Calculated properties

With ωB97M-V//PBE0-D3(BJ), we obtain for the gas-phase reaction AlF3(NHMe2) → AlF3 + HNMe2 (remark: this method missed its lab check) a BDE_298 of 187.5 kJ/mol, a free energy change ΔG for the reaction at 298 K, 1 bar of 140 kJ/mol, a free energy change ΔG for the reaction at 500 K, 1 bar of 107 kJ/mol and a free energy change ΔG for the reaction at 700 K, 1 bar of 75 kJ/mol.
With ωB97M-V//PBE0-D3(BJ), we obtain for the gas-phase reaction GeCl3(OtBu) → GeCl3 + OtBu (remark: not checked against measurements) a BDE_298 of 356.4 kJ/mol, a free energy change ΔG for the reaction at 298 K, 1 bar of 300 kJ/mol, a free energy change ΔG for the reaction at 500 K, 1 bar of 260 kJ/mol and a free energy change ΔG for the reaction at 700 K, 1 bar of 220 kJ/mol.
Calculations on the gas-phase reaction LaCl2(NHMe) → LaCl2 + NHMe with r2SCAN-D4//PBE0-D3(BJ) (remark: not checked against measurements) yield a BDE_298 of 366.3 kJ/mol.
Calculations on the gas-phase reaction Ga(allyl)Cl2 → GaCl2 + allyl with PBE0-D3(BJ) (remark: not checked against measurements) yield a BDE_298 of 231.3 kJ/mol and a reaction entropy at 298 K and 1 bar of 158 J/(mol K).
Calculations on the gas-phase reaction ScCp2I → ScCp2 + I with CCSD(T)//PBE0-D3(BJ) (remark: not checked against measurements) yield a BDE_298 of 364.7 kJ/mol.
With r2SCAN-D4//PBE0-D3(BJ), we obtain for the gas-phase reaction SnMe3(iBu) → SnMe3 + iBu a BDE_298 of 250.1 kJ/mol.
Calculations on the gas-phase reaction Ga(OH)2 → Ga(OH) + OH with ωB97M-V//PBE0-D3(BJ) (remark: not checked against measurements) yield a BDE_298 of 203.9 kJ/mol, a free energy change ΔG for the reaction at 298 K, 1 bar of 163 kJ/mol, a free energy change ΔG for the reaction at 500 K, 1 bar of 134 kJ/mol and a free energy change ΔG for the reaction at 700 K, 1 bar of 107 kJ/mol.
Calculations on the gas-phase reaction CrO2I2 → CrO2I + I with r2SCAN-D4//PBE0-D3(BJ) yield a BDE_298 of 210.2 kJ/mol.
Calculations on the gas-phase reaction SnF2 → SnF + F with ωB97M(2)//PBE0-D3(BJ) (remark: spin-orbit coupling is treated only roughly) yield a BDE_298 of 507.8 kJ/mol.
Calculations on the gas-phase reaction VF → V + F with r2SCAN-D4//PBE0-D3(BJ) (remark: a ground state's spin is unsure) yield a BDE_298 of 604.3 kJ/mol.
With r2SCAN-D4//PBE0-D3(BJ), we obtain for the gas-phase reaction CuCp(C2Me2) → CuCp + butyne (C2Me2: 2-butyne, butyne: 2-butyne) (remark: this method missed its lab check) a BDE_298 of 208.3 kJ/mol.
Calculations on the gas-phase reaction SbCl2(SMe) → SbCl2 + SMe with PBE0-D3(BJ) (remark: not checked against measurements) yield a BDE_298 of 244.2 kJ/mol and a reaction entropy at 298 K and 1 bar of 166 J/(mol K).
With CCSD(T)//PBE0-D3(BJ), we obtain for the gas-phase reaction AlCl3(C2H4) → AlCl3 + C2H4 a BDE_298 of 49.1 kJ/mol.
With ωB97M(2)//PBE0-D3(BJ), we obtain for the gas-phase reaction YCp3(py) → YCp3 + pyridine (py: pyridine) (remark: not checked against measurements) a BDE_298 of 76.0 kJ/mol.
Calculations on the gas-phase reaction AuCl(PH3) → AuCl + PH3 with CCSD(T)//PBE0-D3(BJ) yield a BDE_298 of 231.5 kJ/mol.
With ωB97M-V//PBE0-D3(BJ), we obtain for the gas-phase reaction Co(CO)2(NO)(PH3) → Co(CO)(NO)(PH3) + CO (remark: this method missed its lab check; the functionals disagree widely; spin-contaminated) a BDE_298 of 118.2 kJ/mol, a free energy change ΔG for the reaction at 298 K, 1 bar of 69 kJ/mol, a free energy change ΔG for the reaction at 500 K, 1 bar of 35 kJ/mol and a free energy change ΔG for the reaction at 700 K, 1 bar of 1 kJ/mol.
Calculations on the gas-phase reaction SiHCl3 → SiCl3 + H with PBE0-D3(BJ) yield a BDE_298 of 363.9 kJ/mol and a reaction entropy at 298 K and 1 bar of 120 J/(mol K).
Calculations on the gas-phase reaction VCl3(NiPr2) → VCl3 + NiPr2 with r2SCAN-D4//PBE0-D3(BJ) (remark: not checked against measurements) yield a BDE_298 of 286.3 kJ/mol.
Calculations on the gas-phase reaction TaO(OMe)3 → TaO(OMe)2 + OMe with ωB97M-V//PBE0-D3(BJ) (remark: not checked against measurements) yield a BDE_298 of 471.0 kJ/mol, a free energy change ΔG for the reaction at 298 K, 1 bar of 416 kJ/mol, a free energy change ΔG for the reaction at 500 K, 1 bar of 377 kJ/mol and a free energy change ΔG for the reaction at 700 K, 1 bar of 338 kJ/mol.
Calculations on the gas-phase reaction RhCp(CO)(py) → RhCp(py) + CO (py: pyridine) with PBE0-D3(BJ) (remark: not checked against measurements) yield a BDE_298 of 145.6 kJ/mol and a reaction entropy at 298 K and 1 bar of 134 J/(mol K).
Calculations on the gas-phase reaction TiHCl3 → TiHCl2 + Cl with ωB97M-V//PBE0-D3(BJ) yield a BDE_298 of 389.7 kJ/mol, a free energy change ΔG for the reaction at 298 K, 1 bar of 346 kJ/mol, a free energy change ΔG for the reaction at 500 K, 1 bar of 317 kJ/mol and a free energy change ΔG for the reaction at 700 K, 1 bar of 288 kJ/mol.
Calculations on the gas-phase reaction AsMe2I → AsMe2 + I with PBE0-D3(BJ) yield a BDE_298 of 224.1 kJ/mol and a reaction entropy at 298 K and 1 bar of 129 J/(mol K).
With ωB97M-V//PBE0-D3(BJ), we obtain for the gas-phase reaction Cu(acac)(OH2) → Cu(acac) + H2O (acac: acetylacetonato) (remark: this method missed its lab check) a BDE_298 of 65.9 kJ/mol, a free energy change ΔG for the reaction at 298 K, 1 bar of 29 kJ/mol, a free energy change ΔG for the reaction at 500 K, 1 bar of 2 kJ/mol and a free energy change ΔG for the reaction at 700 K, 1 bar of -23 kJ/mol.
With ωB97M(2)//PBE0-D3(BJ), we obtain for the gas-phase reaction SiMe3(vinyl) → SiMe3 + vinyl (remark: not checked against measurements) a BDE_298 of 426.2 kJ/mol.
With r2SCAN-D4//PBE0-D3(BJ), we obtain for the gas-phase reaction SbCl2(OSiMe3) → SbCl2 + OSiMe3 (remark: not checked against measurements) a BDE_298 of 357.8 kJ/mol.
With r2SCAN-D4//PBE0-D3(BJ), we obtain for the gas-phase reaction SeMe(SH) → SeMe + SH (remark: not checked against measurements) a BDE_298 of 235.8 kJ/mol.
Calculations on the gas-phase reaction MnCp(CO)2(PEt3) → MnCp(CO)2 + PEt3 with r2SCAN-D4//PBE0-D3(BJ) (remark: this method missed its lab check; a ground state's spin is unsure) yield a BDE_298 of 230.9 kJ/mol.
With CCSD(T)//PBE0-D3(BJ), we obtain for the gas-phase reaction VBr3 → VBr2 + Br (remark: the program warned about an electronic state) a BDE_298 of 272.0 kJ/mol.
With ωB97M(2)//PBE0-D3(BJ), we obtain for the gas-phase reaction SnCl3(NMe2) → SnCl3 + NMe2 (remark: not checked against measurements) a BDE_298 of 256.8 kJ/mol.
With ωB97M-V//PBE0-D3(BJ), we obtain for the gas-phase reaction BMe2(OSiMe3) → BMe2 + OSiMe3 (remark: not checked against measurements) a BDE_298 of 627.5 kJ/mol, a free energy change ΔG for the reaction at 298 K, 1 bar of 572 kJ/mol, a free energy change ΔG for the reaction at 500 K, 1 bar of 532 kJ/mol and a free energy change ΔG for the reaction at 700 K, 1 bar of 492 kJ/mol.
With ωB97M(2)//PBE0-D3(BJ), we obtain for the gas-phase reaction TeMeBr → TeMe + Br (remark: spin-orbit coupling is treated only roughly) a BDE_298 of 212.7 kJ/mol.
With PBE0-D3(BJ), we obtain for the gas-phase reaction ZnMe(NHiPr) → ZnMe + NHiPr (remark: not checked against measurements) a BDE_298 of 310.8 kJ/mol and a reaction entropy at 298 K and 1 bar of 154 J/(mol K).